DFT results

crystal	system	theory	remark	result
dried amorphous SiO$_{2}$ surface with strained, exposed Si and a free OH density of 1.4 nm⁻²	O atom (bonded to C, and to Si of the surface) of intact adsorbed acetic acid, areal coverage of 0.69 per square nanometer	r2SCAN on r2SCAN+rVV10 geometries	one small patch, and a learned potential made the glass; the surface is metastable, as it has a lower form; at best metastable, as a reacted form is lower	ground-state q$_{Bader}$(O) -1.32 e; Bader charge of O with the core hole (hole charge included) -0.76 e; gain in QTAIM electron population of the adsorbate due to the core hole (exaggerates the charge transfer) 0.14
orthorhombic Hf$_{0.5}$Zr$_{0.5}$O$_{2}$ film between (001)-oriented tungsten electrodes, with 6.0 extra oxygen atoms per square nanometer	O atom (bonded to 2 W at 2.07 to 2.54 Å and 2 Zr at 2.09 to 2.18 Å; 1.7 Å into the orthorhombic Hf0.5Zr0.5O2 from the electrode's outer plane that the polarization points towards) in a stack	r²SCAN	one small model of the interface; the stack has a lower, rebuilt form	q$_{Bader}$(O) in the ground state -1.30 e; electron gain on the core-hole atom in bands within about 1 eV of the Fermi level -0.01
α-Al$_{2}$O$_{3}$	Cl-O pair (Cl$_{\mathrm{O}}$–O$_{\mathrm{i}}$), charge state +1	r²SCAN	-	Bader effective charge of an individual O atom at a distance of 2.5 Å from the defect center -1.66 e; Bader effective charge of an individual O atom at a distance of 2.8 Å from the defect center -1.67 e; Bader effective charge of an individual O atom at a distance of 2.9 Å from the defect center -1.65 e; Al Bader charge averaged over 3 atoms located 3.0 Å from the center of the defect 2.50 e; Bader effective charge of an individual Al atom at a distance of 3.1 Å from the defect center 2.52 e; Bader effective charge of an individual O atom at a distance of 3.2 Å from the defect center -1.67 e
bixbyite O$_{3}$Y$_{2}$	Ge atom occupying an Y lattice site (Ge$_{\mathrm{Y}}$), charge +1, on the Y site with 6 O at 2.25 to 2.33 Å, atom: O with 1 Ge at 1.82 Å and 3 Y at 2.50 to 2.55 Å, 1.8 Å from the defect	r²SCAN	-	O Bader charge q (ground state) -1.38 e; Bader charge difference Δq of O (defective minus pristine crystal) 0.09 e